First-principles data

* ScRu2NbTe2 [P-4m2]: r2SCAN, of the electrons alone, at long wavelengths index of refraction (n) 4.098, birefringence δ 0.128
* Na3TbCl6 (sodium terbium chloride) [R3]: r2SCAN, of the electrons alone, at long wavelengths index of refraction (n) 1.600, birefringence δ 0.001
* Th2CN4 [Cmce]: r2SCAN, of the electrons alone, at long wavelengths index of refraction (n) 2.450, birefringence δ 0.317
* Cs3GaF6 (cesium gallium fluoride) [I4/m]: r2SCAN, of the electrons alone, at long wavelengths index of refraction (n) 1.497, birefringence δ 0.007
* Lu2Zr3O9 [P1]: r2SCAN, of the electrons alone, at long wavelengths index of refraction (n) 2.132, birefringence δ 0.037
* Al2ZnO4 spinel: r2SCAN, of the electrons alone, at long wavelengths index of refraction (n) 1.795, birefringence δ 0.000; vs experimental value: refractive index = 1.79 (spinel, at 589 nm, mineral gahnite)
* Li2O2 (lithium oxide) [Pmmn]: r2SCAN, of the electrons alone, at long wavelengths index of refraction (n) 1.656, birefringence δ 0.312
* TaLi2SbO6 [P-1]: r2SCAN, of the electrons alone, at long wavelengths index of refraction (n) 1.879, birefringence δ 0.311
* LuAc2AlO6 (lutetium actinium aluminum oxide) [Fm-3m]: r2SCAN, of the electrons alone, at long wavelengths index of refraction (n) 2.100, birefringence δ 0.000
* Tl2HfF6 (thallium hafnium fluoride) [F-43m]: r2SCAN, of the electrons alone, at long wavelengths index of refraction (n) 1.552, birefringence δ 0.000
* NdTaO4 (neodymium tantalum oxide) [Cmc21]: r2SCAN, of the electrons alone, at long wavelengths index of refraction (n) 2.152, birefringence δ 0.062
* ScZn2SbO6 [R3]: r2SCAN, of the electrons alone, at long wavelengths index of refraction (n) 2.056, birefringence δ 0.033
* NaTl2GaF6 (sodium thallium gallium fluoride) [Fm-3m]: r2SCAN, of the electrons alone, at long wavelengths index of refraction (n) 1.700, birefringence δ 0.000
* ZnScAlO4 [R3m]: r2SCAN, of the electrons alone, at long wavelengths index of refraction (n) 1.938, birefringence δ 0.056
* Sm3AuSnS7 (samarium gold tin sulfide) [P63]: r2SCAN, of the electrons alone, at long wavelengths index of refraction (n) 2.728, birefringence δ 0.045
* MgCa4Si2N6 [C2/m]: r2SCAN, of the electrons alone, at long wavelengths index of refraction (n) 2.166, birefringence δ 0.031